Calculated properties

| Compound | Symmetry | Case | Functional | Remark | Result |
|---|---|---|---|---|---|
| Ruddlesden-Popper Ca2HfO4 | - | (001) film at 0% biaxial strain, space group Pbca, the ideal Ruddlesden-Popper cell's axes a ≤ b, single domain at 0 K and fixed strain | r²SCAN+rVV10 with PBEsol's Born charges and ε∞ | not checked against measurements | cross-plane relative permittivity ε<sub>r</sub> from the D–E chord between ±1 MV/cm 13.5; induced out-of-plane polarisation at a field of 1 MV/cm 1.11 μC cm⁻²; out-of-plane energy storage density at 1 MV/cm 0.55 J/cm³ |
| Rh(cyclo-CCHCHCHCH)(C<sub>2</sub>H<sub>4</sub>)<sub>2</sub>* → Rh(C<sub>2</sub>H<sub>4</sub>)<sub>2</sub>* + cyclo-CCHCHCHCH* on Rh(111) | - | - | rev-vdW-DF2 | this method missed its lab check; the saddle has no imaginary mode on a rigid slab; the top lies below the separated reactants or products | activation barrier relative to the adsorbed reactant 0.52 eV |
| free pair of neutral lithium and indium atoms | - | lowest state found, E(AB) − E(A) − E(B) | scalar-relativistic LDA | not checked against measurements | V(r = 0.1 Å) 9838.3 eV; V(r = 0.125 Å) 6780.9 eV; V(r = 0.15 Å) 4932.1 eV; V(r = 0.2 Å) 2927.6 eV; V(r = 0.25 Å) 1886.9 eV; V(r = 0.3 Å) 1256.7 eV |
| 4H-SiC | P63mc | interstitial C next to interstitial O, 4H polytype, charge +1, spin 1/2, about Cs symmetry, nucleus: C with 1 O at 1.46 Å, 1 C at 1.48 Å and 2 Si at 1.86 Å, 1.48 Å from the atom with the most spin | DD-PBE0 on HSE06 geometries | - | isotropic ¹³C hyperfine coupling constant -19.0 MHz; dipolar ¹³C hyperfine coupling constant T (A∥ = a<sub>iso</sub> + 2T) 4.20 MHz; Voronoi spin population of the atom 0.039 electrons |